Calculated properties

According to r2SCAN+rVV10, the band of the bend of OH bonded to Si (mixed with the Si-O stretch of OH bonded to Si; motion of the slab's own bonds; the lower in wavenumber of 2 such; one mode per cell) at the reacting site before the step O-H* + O-SiH3* → (O)2SiH2* + H2 (earlier: SiH3(NiPr2) binds at O-H and loses NiPr2 as HNiPr2) on amorphous SiO2 surface with 4.1 OH groups per nm² (supercell cross-section 1.5 nm²) (remark: not checked against measurements; one small patch, and a learned potential made the glass) has an infrared intensity (per cell, field normal to the surface) of 1.7 km/mol.
According to LAK ΔSCF on r2SCAN geometries, an O atom (neighbours Zn at 1.88 Å (which has 4 O), Zn at 1.93 Å (4 O), In at 2.07 Å (5 O); 3.32 Å from the defect) at an O vacancy (charge 0; the missing O was bonded to 3 In; nearest metals In at 1.8 Å, In at 1.9 Å, In at 2.3 Å, Zn at 3.1 Å and Zn at 3.2 Å) in amorphous ternary oxide containing indium and zinc in a mole ratio of 1 to 5 (remark: not checked against measurements; a learned potential made the glass) has a core-level O 1s binding-energy shift (relative to its element's mean in the defect-free film) of -0.56 eV.
According to B2GP-PLYP-D3(BJ)//ωB97X-D3(BJ), the gas-phase dissociative electron attachment e⁻ + PHMe → PH⁻ + CH3 (remark: not checked against measurements) has a thermochemical threshold energy at 0 K of 1.88 eV.
At the r2SCAN+rVV10 level, NF3 on clean Ru(0001) (intact molecule, surface coverage 0.99 nm^-2) (remark: this method missed its lab check; at best metastable, as a reacted form is lower in r2SCAN+rVV10) shows an adsorption energy (negative if bound) of -0.63 eV.
According to PBEsol ΔSCF on r2SCAN+rVV10 geometries, a Cl atom (bonded to 3 Mo of the surface; one of 2 alike) of reacted SiCl2 (split into Si (on Mo) and 2 × Cl (on Mo)) on pristine Mo(110) (adsorbate coverage of 0.89 per nm²) (remark: not checked against measurements; other products may be lower) has a core-level Cl 2p3/2 binding-energy shift (relative to Cl bonded to Si in gaseous SiCl2, after adding the adsorbate-free surface's work function) of -2.02 eV.
At the r2SCAN on r2SCAN+rVV10 geometries level, a surface Ni atom (bonded to 5 Si, and to Ta of the adsorbate; 0.2 Å below the adsorbate-free surface's top heavy atom) beside reacted TaCl5 (split into Cl3Ta (on Ni and Si) and 2 × Cl (on Si)) on bare NiSi (010) substrate (Pnma axes, b < a, c) (adsorbate coverage of 0.89 per nm²) (remark: the thin slab distorts; the surface is metastable, as it has a lower form; other products may be lower) shows a Bader charge of Ni (ground state) of -0.54 e and a Bader charge of Ni (with the core hole, counting its charge) of -0.18 e.
According to r2SCAN+rVV10, hexafluorobutadiene adsorbed on bare α-Al2O3(0001) (intact molecule, surface coverage 0.73 nm^-2) (remark: not checked against measurements) has an adsorption energy (negative if bound) of -1.46 eV.
According to LAK on r2SCAN geometries, an In atom (bonded to 4 O; 3.39 Å from the defect) at an O vacancy (charge 0; the missing O was bonded to 1 In, 1 Ga and 1 Zn; nearest metals Zn at 2.2 Å, In at 2.2 Å, Ga at 2.6 Å, Zn at 3.2 Å and Zn at 3.3 Å) in InGaZnO4 in a low-density amorphous state at 5.53 g/cm³ (remark: such values missed their lab check, which had only other elements; a learned potential made the glass; it may ionize in a larger cell; the sign means little, as η is near 1) has a quadrupole coupling C_Q of ¹¹⁵In of -279 MHz.
At the transition-state theory on r2SCAN+rVV10 level, the reaction Hf(NMe2)4 → C8H23HfN4* + H* (by C-H scission; Hf(NMe2)4 = tetrakis(dimethylamido)hafnium) at a full inhibitor layer of (diethylamino)trimethylsilane (bound by SiMe3(NEt2) → SiC7H18N* + ½ H2; 2.0 per nm²), less one molecule per cell, on bare W(110) (1.48 nm² cell, gas at 10 Pa) (remark: not checked against measurements; an unconfirmed saddle; with estimated vibrations) shows a Arrhenius activation energy of the reaction from the adsorbed state (250 °C) of 0.21 eV, a log10 of the prefactor of the reaction from the adsorbed state in s⁻¹ (250 °C) of 13.1, a log10 of the rate constant of the reaction from the adsorbed state in s⁻¹ (250 °C) of 11.1, a log10 of the reverse rate constant in s⁻¹ (250 °C) of 0.8 and a log10 of the reaction probability per collision (250 °C) of 0.0.
According to DFT-r2SCAN, vacancy-mediated migration of Mg in AlRu in Pm-3m (on the Al sublattice, in a pair with one Al vacancy) (remark: not checked against measurements; a structure wasn't relaxed in its final electronic state; an upper bound; activation energies built on it missed their lab check) has a migration barrier (in all three dimensions) of 3.51 eV and a top of the highest hop in which the guest moves (above the lowest guest-vacancy pair) of 3.34 eV.
According to LAK on r2SCAN geometries, Bi-substituted SiGe (F-43m, 0.926% Bi occupancy on the Si site, 2.2×10²⁰ cm⁻³) (non-SOC calculation, ordered alloy host at its undoped r2SCAN lattice constants, periodic neutral impurity array) (remark: not checked against measurements) has a band velocity relative to the undoped band's (corrected for the array's band folding, at the Fermi surface) of 1, a spectral weight kept by the unfolded band (at the Fermi surface) of 83 %, a share of the band on Bi (at the Fermi surface) of 1.4 % and a share of the band on the replaced atom before doping (at the Fermi surface) of 0.4 %.
At the LAK on r2SCAN geometries level, an O atom (bonded to 2 In, 1 Ga and 1 Zn; to 1 In, 1 Ga and 1 Zn without the defect; 2.69 Å from the defect) at an O vacancy holding two H (charge 0; as two H on metals; the missing O was bonded to 1 In, 1 Ga and 2 Zn; nearest metals Zn at 2.0 Å, Zn at 2.0 Å, Ga at 2.5 Å, In at 2.8 Å and Zn at 3.1 Å) in amorphous 2:1:2 indium-gallium-zinc oxide (remark: such values missed their lab check; a learned potential made the glass; includes a lasting rearrangement of the glass) shows a quadrupole coupling C_Q of ¹⁷O of -3.43 MHz.
At the r2SCAN+rVV10 level, a free-standing ZrO2 slab (parent phase: polar orthorhombic Pca21, orientation: (101), cation layers: 8) (polar c axis, 3 O replaced by NH per 37 Å² cell on each surface, faces labeled by the as-cut polarization) (remark: not checked against measurements; the film left that phase as it relaxed, and what it became depends on the search) shows a mean bond length in cation layer 7 (counted from the polarization's positive face) of 2.138 Å and a mean bond length in cation layer 8 (counted from the polarization's positive face) of 2.146 Å.
At the harmonic transition-state theory on RPBE//rev-vdW-DF2 level, the reaction AlFI2* → AlFI* + I* on Al/Co-terminated CoAl(110) (remark: an adsorbate has partly split) shows a log10 of the forward rate constant in s⁻¹ (200 °C) of 11.0, a log10 of the forward rate constant in s⁻¹ (300 °C) of 11.2 and a log10 of the forward rate constant in s⁻¹ (400 °C) of 11.4.
According to optB88-vdW//rev-vdW-DF2, the reaction Ni(iPr-dad)2* → Ni(iPr-dad)* + iPr-dad* on Si-terminated NiSi2(111) (iPr-dad: 1,4-diisopropyl-1,4-diazabutadiene) (remark: the same calculation in rev-vdW-DF2 missed its lab check; the path may rise further; only an estimate, as no saddle converged) has an activation barrier from the adsorbed reactant of 0.62 eV and an energy of the transition state relative to the gas-phase reactant of -0.87 eV.
According to harmonic transition-state theory on rev-vdW-DF2, breakdown of Ni(CH2CHCH2)(CH2CHCH) already adsorbed on Al/Ni-terminated NiAl(110) into Ni(CH2CHCH2)* and CH2CHCH* (remark: this method missed its lab check on barriers; the saddle has no imaginary mode on a rigid slab) has a log10 of the forward rate constant in s⁻¹ (200 °C) of 6.5, a log10 of the forward rate constant in s⁻¹ (300 °C) of 7.6, a log10 of the forward rate constant in s⁻¹ (400 °C) of 8.4 and a log10 of the backward rate constant in s⁻¹ (300 °C, per site at unit coverages) of 8.6.
At the harmonic transition-state theory on optB88-vdW//rev-vdW-DF2 level, the reaction Ir(MeCp)(chd)* → Ir(cyclo[CH2CHCHCHCHCH])(MeCp)* + H* on Ir(111) precovered with 7.4 O per nm² (1.61 nm² cell, chd: 1,3-cyclohexadiene) (remark: the same calculation in rev-vdW-DF2 missed its lab check on clean surfaces' barriers; any barrier to entering the layer is left out; may be too fast, as any rise to the separated fragments isn't counted) shows a log10 of the reaction probability per collision from the gas (300 °C, if the layer doesn't block it) of 0.0.
According to DFT-r2SCAN, an O atom (bonded to 2 In, 2 Ga and 1 Zn; 3.41 Å from the defect) at interstitial H (charge +1; as a hydroxyl; nearest metals Ga at 2.5 Å, In at 2.5 Å, In at 2.6 Å, Ga at 2.7 Å and In at 2.8 Å) in amorphous 4:2:3 indium-gallium-zinc oxide (remark: not checked against measurements; a learned potential made the glass; without the cell's charged background, about 0.2 eV higher per unit of positive charge; with the core hole its sign may differ) has an initial-state O 1s binding-energy shift (relative to its element's mean in the defect-free film) of -0.18 eV and an initial-state O 1s binding-energy shift (relative to the same atom without the defect) of 0.02 eV.
According to ωB97M-V//ωB97X-D3(BJ), the gas-phase protolysis Cu(acac)2 + N2H4 → Cu(NH2NH)(acac) + Hacac (Hacac: acetylacetone (enol), acac: acetylacetonate) (remark: this method missed its lab check on activation energies; the saddle lies below the separated products) has an activation enthalpy at 298 K (from separated reactants, doublet path) of 50.7 kJ/mol.
At the r2SCAN ΔSCF on HSE06 geometries level, a Si atom (bonded to 3 O at 1.62 to 1.65 Å and 1 Si at 2.62 Å; 1.4 Å from the defect's centre; 3.3 Å into the amorphous SiO2 from the interface) at an O vacancy (charge 0; 3.0 Å into the amorphous SiO2 from the interface) in a stack of SiO2/Si0.75Ge0.25(001) strained to Si (remark: atoms' shifts narrowly missed their lab check; one small model of the interface; the alloy is an ordered stand-in; a final state kept from drawing electrons into an empty level; the frozen core made Si's shifts 12% too large in test molecules) shows a core-level Si 2p binding-energy shift (relative to the same atom without the defect) of -0.69 eV.
At the B2GP-PLYP-D3(BJ)//ωB97X-D3(BJ) level, the gas-phase dissociative ionization e⁻ + MoO2Cl(NMe2) → MoOCl(NMe2) + O⁺ + 2 e⁻ (remark: not checked against measurements; a ground state's spin is unsure) shows a thermochemical threshold energy at 0 K of 20.54 eV.
According to r2SCAN+rVV10, W(NtBu)2(NMe2)2 adsorbed on hydroxylated monoclinic HfO2(-111), with 2.3 terminal OH and 2.3 bridging OH per nm² (intact molecule, surface coverage 0.57 nm^-2) (remark: not checked against measurements; at best metastable, as a reacted form is lower in r2SCAN+rVV10) has an adsorption energy (negative if bound) of -2.07 eV.
At the CCSD(T)//ωB97X-D3(BJ) level, the gas-phase DEA process e⁻ + As(OH) → As + OH⁻ (remark: not checked against measurements) shows a thermochemical threshold energy at 0 K of 1.34 eV.
According to ωB97X-D3(BJ), gaseous CrF3⁺ (triplet, cation of: chromium trifluoride) has a Cr-F distance (center to ligand) of 1.653 Å and a F-Cr-F angle of 120 degrees.